DFT results

Compound	Symmetry	System	Method	Remark	γ_surf [J m-2]	experiment
(010)-oriented GeSiO₄ surface	Pc, no. 7	14.1-Å-thick slab	PET-OMAD-S (machine-learned potential)	-	1.50	-
(112̄0)-oriented MgAl₂ surface	P3̄m1, no. 164	4.4-Å-thick slab	vdW-DF-C09	doubtful: it includes the strain energy of another functional's geometry	1.08	-
(010)-oriented LiCa₄GaAs₄ surface	Cm, no. 8	8.5-Å-thick slab	PBE+D3(BJ)	doubtful: it includes the strain energy of another functional's geometry	1.07	-
(010)-oriented Pd₂SiGe surface	Pmc2₁, no. 26	18.5-Å-thick slab	r2SCAN	-	1.60	-
(112̄0)-oriented InGaNAs surface	P3m1, no. 156	5.6-Å-thick slab	PBE	-	0.07	-
(010)-oriented HfTiGe₂ surface	P2₁/m, no. 11	9.5-Å-thick slab	PET-OMAD-S (machine-learned potential)	-	1.65	-
(112̄0)-oriented Cu₂GaAlO₄ surface	P3̄m1, no. 164	4.4-Å-thick slab	PBE	-	1.12	-
PdNiSi	P3m1	(11-20) surface, 5.9 Å film	PBEsol	-	1.72	-
(101̄0)-oriented AgCl surface	P6₃mc, no. 186	3.6-Å-thick slab	SevenNet-l3i5 (machine-learned potential)	-	0.07	-
InCu3O2	R-3m	(0001) surface, 13.0 Å film	SevenNet-0 (machine-learned potential)	-	0.25	-
(101̄0)-oriented L11 PtCu surface	R3̄m, no. 166	6.3-Å-thick slab	PBE	-	1.75	-
orthorhombic tridymite (SiO₂)	C222₁, no. 20	(110)-oriented surface, 13.1-Å-thick slab	PBE	doubtful: it includes the strain energy of another functional's geometry	1.73	SiO2 (amorphous): mean surface energy = 0.259 J/m² (296 K, surface in air, HF solution calorimetry)
Sc3InN4	P21/m	(010) surface, 8.1 Å film	PET-OMat-S (machine-learned potential)	-	2.29	-
(010)-oriented H-LaBO₃ surface	P2₁/m, no. 11	10.3-Å-thick slab	PBE+D4	doubtful: it includes the strain energy of another functional's geometry	1.19	-
(0001)-oriented hcp Pb surface	P6₃/mmc, no. 194	11.7-Å-thick slab	PBEsol	-	0.33	Pb (Fm-3m): mean surface energy = 0.61 J/m²
(100)-oriented KAlF₄ surface	I4̄m2, no. 119	14.6-Å-thick slab	PBE+D3(BJ)	-	0.34	-
(100)-oriented BaTeS₂ surface	P4̄2₁m, no. 113	3.6-Å-thick slab	PBE	doubtful: it includes the strain energy of another functional's geometry	0.40	-
(111)-oriented Sr₂FeH₆ surface	Fm3̄m, no. 225	8.6-Å-thick slab	SevenNet-l3i5 (machine-learned potential)	-	0.25	-
SrAs2O6	P-31m	(11-20) surface, 7.4 Å film	PBE	doubtful: it includes the strain energy of another functional's geometry	0.83	-
Zr2Si3Ge	C2	(100) surface, 9.0 Å film	PBE	-	1.52	-
(010)-oriented arsenopyrite FeAsS surface	-	5.6-Å-thick slab	LDA	doubtful: it includes the strain energy of another functional's geometry	1.68	-
(111)-oriented L12 Fe₃Pt surface	-	6.4-Å-thick slab	SevenNet-l3i5 (machine-learned potential)	-	1.62	-
Mg2SnO4	Pbam	(010) surface, 4.9 Å film	PBEsol	-	1.11	-
(110)-oriented SnS surface	Pnma, no. 62	3.8-Å-thick slab	WC	-	0.37	-
(001)-oriented Al surface	-	16.1-Å-thick slab	PET-OMat-S (machine-learned potential)	-	0.90	Al (fcc, Fm-3m): mean surface energy = 1.085 J/m² (polycrystal)
(010)-oriented BaAl₂Si₂ surface	Pnma, no. 62	4.3-Å-thick slab	revPBE	doubtful: it includes the strain energy of another functional's geometry	0.76	-
(110)-oriented Heusler NbRu₂Al surface	-	8.6-Å-thick slab	vdW-DF-cx	doubtful: it includes the strain energy of another functional's geometry	3.03	-
(110)-oriented Pt surface	-	7.0-Å-thick slab	PBE	-	1.84	Pt (Fm-3m): mean surface energy = 2.28 J/m² (at the melting point)
(100)-oriented In₂Al₃As₅ surface	I4̄m2, no. 119	6.2-Å-thick slab	SevenNet-l3i5 (machine-learned potential)	-	0.56	-
(100)-oriented BaMnCoAs₂ surface	I4̄m2, no. 119	8.0-Å-thick slab	PBE	doubtful	0.80	-
karrooite (MgTi₂O₅)	Cmcm, no. 63	(001)-oriented surface, 15.0-Å-thick slab	SevenNet-0 (machine-learned potential)	-	1.03	-
Pt3Al	I4/mcm	(101) surface, 6.7 Å film	MEAM (force field)	doubtful	1.78	-